{"formula": "epsilon-GaSe", "case": "substitutional lithium impurity at the selenium site (Li_Se) (site 1 of 2), 1-in-16 replacement", "xc": "r2SCAN+D3(BJ)", "largest spin moment on one atom [μB]": 0.094}